First-principles data

At the DFT (r2SCAN) level, a W_In center in indium gallium zinc oxide (P2/m, no. 10) (row-ordered Ga/Zn, charge state +3, at the In site coordinated by 6 O (2.15–2.21 Å)) shows a mean QTAIM charge q(O) of 3 atoms 1.9 Å from the centre of the defect of -1.19 e, a mean QTAIM charge q(O) of 3 atoms 2.0 Å from the centre of the defect of -1.26 e, a mean QTAIM charge q(In) of 2 atoms 3.3 Å from the centre of the defect of 1.95 e, a mean QTAIM charge q(In) of 3 atoms 3.4 Å from the centre of the defect of 1.94 e, a mean QTAIM charge q(O) of 2 atoms 3.4 Å from the centre of the defect of -1.29 e and a net Bader charge of one indium atom located 3.5 Å from the centre of the defect of 1.95 e.
At the r2SCAN+rVV10 level, BCl3 adsorbed on hydroxylated β-Ga2O3(010) with 5.8 terminal OH and 5.8 bridging OH per nm² (molecular adsorbate, areal density 0.73 nm⁻²) (remark: not checked against measurements; a bond of the surface opens) shows an E_ad (negative values indicate attraction to the surface) of -1.64 eV.